| formula | symmetry | case | method | remark | result |
|---|---|---|---|---|---|
| Al1 Au1 La1 | Pnma, orthorhombic | r2SCAN structure, axes b < c < a | HSE06 + Boltzmann transport with a constant relaxation time | the same calculation in r2SCAN missed its lab check on Hall coefficients for a constant mean free path | ordinary weak-field Hall coefficient at 295 K (negative if electron-like) (field along a) 4.54 ×10⁻¹⁰ m³/C; ordinary weak-field Hall coefficient at 295 K (negative if electron-like) (field along b) -3.52 ×10⁻¹⁰ m³/C; ordinary weak-field Hall coefficient at 295 K (negative if electron-like) (field along c) 2.05 ×10⁻¹⁰ m³/C; ordinary weak-field Hall coefficient at 295 K (negative if electron-like) (averaged over directions) 1.02 ×10⁻¹⁰ m³/C |
| CN* → C* + N* on Mo(111) | - | - | r2SCAN+rVV10//rev-vdW-DF2 | not checked against measurements | reaction energy (each species adsorbed separately) -0.16 eV |